DFT results

| crystal | symmetry | system | theory | remark | result |
|---|---|---|---|---|---|
| HgGeSe | P21/m | (111) slab | r²SCAN+rVV10 | perhaps lowered by a distortion | E_surf 0.4 J m⁻² |
| Ni4LaSb3O12 | P1 | - | r2SCAN | - | total magnetic moment per atom 0.0 μB per atom |
| platinum tin sulfide (PtSnS) | P213 | - | HSE06 | - | total magnetic moment per atom 0.0 μB per atom |
| strontium vanadium nitride (Sr2VN3) | C2/c | - | r²SCAN+rVV10, without spin-orbit coupling, at 300 K | - | DOS effective mass of electrons mde 1.30 mₑ; valence-band DOS effective mass 3.04 mₑ |
| calcium gallium oxide (CaGa4O7) | C2/c | (111) slab | r2SCAN | - | E_vac − E_VBM 6.3 eV |
| manganese scandium oxide (MnSc3O6) | R-3 | - | HSE06 | - | calculated smallest direct band-gap energy Eg,dir 1.84 eV |
| AgInSe2O8 | C2/m | (112) slab | r2SCAN | - | E_surf 0.4 J m⁻² |
| gallium aluminum antimonide (Ga7AlSb8) | F-43m | - | HSE06 | - | formation energy from the elements -0.3 eV atom⁻¹ |
| AgSb7Te16F48 | P1 | - | r²SCAN+rVV10 | - | formation energy from the elements -1.9 eV atom⁻¹ |
| Mn-Fe-Ga compound Mn3Fe3Ga2 | Pmmm | (112) slab | r2SCAN | - | E_surf 1.7 J m⁻² |
| platinum silicide (Pt3Si4) | C2/m | neutral platinum vacancy (V_Pt) | r2SCAN | - | vacancy-induced Δμ_tot 0.00 Bohr magnetons |
| ZnAg2SiTe2Se2 | C2 | - | HSE06 | - | calculated energy gap 1.2 eV |